Calculated properties

Calculations on gaseous IrBr⁻ (anion of: iridium monobromide) with ωB97M-V//ωB97X-D3(BJ) (remark: a ground state's spin is unsure) yield a GS spin multiplicity of 4.

With HSE06 hybrid DFT, we obtain for N on O's site next to N on O's site in InGaZnO4 [P2/m] (with its cations ordered, in its lowest form at each charge) (remark: the spin is unsure; the supercell may bias an open shell's anisotropy; not checked against measurements) a hydrostatic strain-induced shift in formation energy for charge state q = +2 at ΔV/V = -1.5%, with E_F at the valence band maximum of 211 meV, a hydrostatic strain-induced shift in formation energy for charge state q = +2 at ΔV/V = +1.5%, with E_F at the valence band maximum of -220 meV, a strain-induced shift in formation energy under -2% in-plane biaxial strain on (001), q = +2, E_F = E_VBM of -96 meV, a strain-induced shift in formation energy under +2% in-plane biaxial strain on (001), q = +2, E_F = E_VBM of -11 meV, a ΔE^f (q = +2, E_F = E_v, σ ∥ [100], ε = -1%) of 11 meV and a ΔE^f (q = +2, E_F = E_v, σ ∥ [100], ε = +1%) of -20 meV.

Calculations on V_N–V_Al in wurtzite AlN (charge -1, spin 1/2, about Cs symmetry) with DD-PBE0 on HSE06 geometries yield a combined contribution of all aluminum atoms to the net spin magnetisation of 0.72 electrons and a combined contribution of all nitrogen atoms to the net spin magnetisation of 0.28 electrons.

With HSE06 hybrid DFT, we obtain for interstitial Hf near the monoclinic HfO2(001)/amorphous SiO2 interface (1.1 Å into the amorphous SiO2 from interface 2, bonded to 5 O at charge +4, bonded to 6 O at charge -2) (remark: one site in one model; includes a wider rearrangement of the stack; the defect moves or rebonds away from this site; not converged with the cell's size; this method missed its lab check; includes rebonding) a configuration coordinate displacement ΔQ for the +4/+2 transition of 23.1 amu^½ Å.

Calculations on the Cd_C defect in cubic diamond (C) (charge -2, no free-carrier scattering, 1e20 defects/cm³) with r2SCAN + T-matrix and Boltzmann transport (remark: this method missed its lab check on dopants that give free carriers) yield an average defect scattering rate of 4 THz phonons from the force-constant difference alone of 0.31 ns⁻¹, an average defect scattering rate of 6 THz phonons from the force-constant difference alone of 1.7 ns⁻¹, an average defect scattering rate of 8 THz phonons from the force-constant difference alone of 6.0 ns⁻¹, an average defect scattering rate of 12 THz phonons from the force-constant difference alone of 75 ns⁻¹, an average defect scattering rate of 16 THz phonons from the force-constant difference alone of 200 ns⁻¹ and an average defect scattering rate of 24 THz phonons from the force-constant difference alone of 120 ns⁻¹.

Calculations on an O atom (bonded to 2 Ga and 1 Zn; 3.31 Å from the defect) at interstitial H (charge -1; as a hydroxyl; nearest metals Ga at 2.3 Å, Zn at 2.5 Å, Ga at 2.8 Å, Zn at 2.8 Å and Ga at 2.9 Å) in amorphous In-Ga-Zn oxide (In:Ga:Zn = 1:3:2) with HSE06 on r2SCAN geometries (remark: such values missed their lab check; a learned potential made the glass; metals trap two of the electrons, and in HSE06 such forms are almost never as stable as charge +1) yield a C_Q (e²qQ/h) of ¹⁷O of 6.06 MHz.

Calculations on a C atom (bonded to 3 H and Si; one of 3 alike) of gaseous trimethylsilane (SiHMe3) (isolated molecule) with PBEsol ΔSCF on r2SCAN+rVV10 geometries yield a C 1s CEBE (vs. vacuum, calibrated to one measured line) of 289.98 eV and a ΔBE(C 1s) vs. gas-phase CH4 (reference C bonded to 4 H) of -0.85 eV.

With ωB97M-V/SMD//B3LYP-D4 with no outer waters, we obtain for the aqueous conversion of [Co(NO3)(H2O)5]⁺ (octahedral, quartet, ligand bound by 1 O) to [Co(NO3)(H2O)4]⁺ (octahedral, quartet, ligand bound by 2 O) (balanced by liquid water; ligand, in any protonation state: nitrate) (remark: not checked against measurements) a change in standard Gibbs free energy at 25 °C of 3.6 kJ mol⁻¹.

Calculations on the reaction O-[C3H9Si]* + HfCp2Me2 → O-Hf(C5H5)2Me* + [C3H9Si]Me (HfCp2Me2 = bis(cyclopentadienyl)dimethylhafnium) at a full inhibitor layer of (dimethylamino)trimethylsilane (bound by SiMe3(NMe2) + H* → SiC3H9* + C2H7N; 2.8 per nm²) on non-crystalline SiO2 with 4.1 surface OH groups per square nanometer (1.45 nm² cell, gas at 10 Pa) with transition-state theory on rev-vdW-DF2//r2SCAN+rVV10 (remark: not checked against measurements; a higher saddle may lie on the way; from a constrained structure, not a true saddle; one patch of a glass that a learned potential made; the slab has a lower form; with estimated vibrations) yield a lg(k/s⁻¹) for the reaction starting from the adsorbed state, 250 °C of -16.6.

Calculations on the reaction [C2H5O]* + Ru(EtCp)2 → EtCp* + [C2H5O]Ru(EtCp) (Ru(EtCp)2 = bis(ethylcyclopentadienyl)ruthenium) at a full inhibitor layer of ethanol (bound by EtOH + OH* → C2H5O* + H2O; 5.9 per nm²), less one molecule per cell, on non-crystalline HfO2 with 6.7 surface OH groups per square nanometer (1.19 nm² cell) with optB88-vdW//r2SCAN+rVV10 (remark: not checked against measurements; from a constrained structure, not a true saddle; one patch of a glass that a learned potential made) yield a TS energy relative to separated reactants of 4.37 eV and a ΔE‡ (from the adsorbed state) of 5.52 eV.

With PBE0-D3(BJ)//ωB97X-D3(BJ), we obtain for gaseous HfCp(OH)3 (name: (cyclopentadienyl)trihydroxohafnium) (remark: not checked against measurements) an ionisation energy (vertical) of 8.91 eV and an adiabatic ionisation energy of 8.19 eV.

Calculations on an Al atom (bonded to 5 O at 1.76 to 1.90 Å; 4.4 Å from the defect's centre; 0.3 Å into the amorphous Al2O3 from the interface) at interstitial H (charge +1; 1.6 Å into the amorphous Al2O3 from the interface) in a stack of amorphous Al2O3 with an amorphous ZrO2 overlayer with r2SCAN ΔSCF on HSE06 geometries (remark: atoms' shifts narrowly missed their lab check; one small model of the interface; the frozen core made Al's shifts 12% off in test molecules) yield a defect-induced shift in the Al 2p binding energy of the same atom of 0.25 eV.

Calculations on the reaction MoO(acac)* → MoO* + acac* on Mo(110) (acac: acetylacetonate) with rev-vdW-DF2 (remark: this method puts whole depositions too far uphill) yield a reaction energy E_rxn, non-interacting separate adsorbates of 0.57 eV.

Calculations on an O atom (bonded to 2 In and 2 Zn; 3.07 Å from the defect) (the higher in coupling of 2 such) at interstitial H (charge -1; as a hydroxyl; nearest metals Zn at 2.4 Å, In at 2.4 Å, In at 2.8 Å, Zn at 3.0 Å and In at 3.0 Å) in amorphous In-Zn-O with In:Zn = 1:2 with HSE06 on r2SCAN geometries (remark: such values missed their lab check; a learned potential made the glass; it may ionize in a larger cell; metals trap two of the electrons, and in HSE06 such forms are almost never as stable as charge +1) yield a C_Q (e²qQ/h) of ¹⁷O of 2.68 MHz.

With DFT (PBEsol), we obtain for Ge on Al's site in RuAl [Pm-3m] (remark: not checked against measurements) a defect formation energy relative to the lowest-energy Ge site at the Ru-rich limit where a native defect becomes spontaneous of 0.00 eV, a defect formation energy relative to the lowest-energy Ge site at the Al-rich limit where a native defect becomes spontaneous of 0.00 eV and a relative formation energy of Ge (most stable site = 0) at chemical potentials midway between the two limits of 0.00 eV.

With r2SCAN meta-GGA, we obtain for La/Al co-doped o-HfO2 (nonpolar Pbcn, 6.25 cation% La, 6.25 cation% Al, 3.12% of O sites vacant for charge compensation) (stress-free, one quasi-random Hf28La2Al2O62 cell) (remark: not checked against measurements; the polar phase is strongly distorted) a ΔE vs. Pca2_1 of 15.7 meV per formula unit.